Simulation summary

compound; case; functional; remark; energy (enthalpy) relative to AbBcBbA BcCaCcB stacking [meV per unit cell]; vdW gap d_vdW (atomic plane to atomic plane) [angstrom]
two parallel WSi2N4 layers in the registry midway between AbBcBbA BcCaCcB and AbBcBbA CaAbAaC; layers pressed together at 2 GPa, registry given from bottom to top, anions as capital letters; r²SCAN+rVV10; not checked against measurements; 19.69; 2.916
two parallel MoSi2N4 layers in the registry midway between AbBcBbA BcCaCcB and AbBcBbA CaAbAaC; layers pressed together at 8 GPa, registry given from bottom to top, anions as capital letters; DFT (LDA); not checked against measurements; 38.96; 2.614